{"compound": "Al–Cl bond cleavage in Al(N(CH₃)₂)Cl₂* yielding Al(N(CH₃)₂)Cl* and Cl* on the Al/Ir termination of IrAl(110)", "method": "rev-vdW-DF2", "remark": "this method puts whole depositions too far uphill", "ΔE of reaction with adsorbates at infinite separation [eV]": 0.00}
{"compound": "Mo(110) (clean surface)", "system": "reaction HfCp(NMe2)3 → Hf(NMe2)3* + C5H5* (HfCp(NMe2)3 = (cyclopentadienyl)tris(dimethylamido)hafnium), slab cell with a surface area of 1.12 nm²", "method": "rev-vdW-DF2//r2SCAN+rVV10", "remark": "not checked against measurements", "ΔE, separated reactants → adsorbed products [eV]": -3.46}
{"compound": "vitreous Zr₂Al₂O₇", "system": "reaction Zr-O + HF → Zr-F + H-O of one molecule with one Zr-O bond, typical-bond average, N = 2", "method": "rev-vdW-DF2 on r2SCAN+rVV10 geometries", "remark": "the same calculation in r2SCAN+rVV10 missed its lab check on reaction energies; a learned potential made the glass; the search is unsure in glasses with a metal; many such bonds gave no path; at some sites the attacked bond doesn't fully break", "reaction energy relative to the gas-phase molecule and the pristine glass (negative = exothermic) [eV]": 0.41}
{"compound": "OH-terminated amorphous HfO₂ (6.7 OH nm⁻²)", "system": "reaction O-H* + HfCl4 → O-HfCl3* + HCl at a full inhibitor layer of butylamine (bound by BuNH2 + OH* → C4H10N* + H2O; 4.2 per nm²), less one molecule per cell,, slab cell with a surface area of 1.19 nm²", "method": "r2SCAN+rVV10", "remark": "not checked against measurements; one patch of a glass that a learned potential made; the separated products may be too high", "ΔE_rxn (separated reactants → separated products) [eV]": -1.03}